Calculated properties

Fe-Co-Al compound FeCo5Al4 [P4/mmm] by r²SCAN -> main component Vzz of the EFG tensor at Fe 0.72 ×10²¹ V/m², quadrupole asymmetry parameter for iron 0.00
Ti-Zn compound Ti4Zn5 [I4/mmm] by r²SCAN -> main component Vzz of the EFG tensor at Ti 2.48 ×10²¹ V/m², quadrupole asymmetry parameter for titanium 0.67, abs(CQ) for Ti 14.8 MHz, highest-frequency Ti NQR line 3.03 MHz
zirconium manganese ruthenium boride (Zr2MnRu5B2) [P4/mbm] by r²SCAN -> main component Vzz of the EFG tensor at Zr 6.00 ×10²¹ V/m², quadrupole asymmetry parameter for zirconium 0.66, abs(CQ) for Zr 25.5 MHz, highest-frequency Zr NQR line 7.14 MHz, main component Vzz of the EFG tensor at Mn -0.37 ×10²¹ V/m², quadrupole asymmetry parameter for manganese 0.00
Sc-Mg-Hf compound ScMgHf2 [P4mm] by r²SCAN -> main component Vzz of the EFG tensor at Sc 0.19 ×10²¹ V/m², quadrupole asymmetry parameter for scandium 0.00, abs(CQ) for Sc 1.02 MHz, highest-frequency Sc NQR line 0.219 MHz, main component Vzz of the EFG tensor at Mg -0.61 ×10²¹ V/m², quadrupole asymmetry parameter for magnesium 0.00